DFT results

PBEsol ΔSCF on r²SCAN+rVV10 geometries predicts that a surface Zr atom (bonded to 6 O, and to S of the adsorbate; 1.3 Å below the adsorbate-free surface's top heavy atom) beside reacted BuSH (split into C4H9S (on Zr) and H (on O)) on clean (-111) face of ZrO2 in the monoclinic phase (coverage 0.75 per nm²) (remark: its lab check passed, but had no case like this; its calibration, in a metal, may not carry over; other products may be lower; less sure for a transition metal in a compound) has a Zr 3d5/2 binding energy (referenced to the vacuum level of the adsorbate-free surface, calibrated to one measured line) of 186.19 eV.